First-principles data

We ran r²SCAN on Al₂O₃ (C2/m) and found that its modulus of rigidity (G) is 72 GPa and its modulus of elasticity is 192 GPa. As measured, Al2O3 (R-3c) has a Young's modulus of 386 GPa (ceramic, sintered). As measured, Al2O3 (α (corundum), R-3c) has a shear modulus of 162 GPa (ceramic, 99.9% pure).
When TaWOsB (Cmc2₁) is calculated with GGA-PBEsol, the total magnetic moment per atom is 0.00 μB/atom.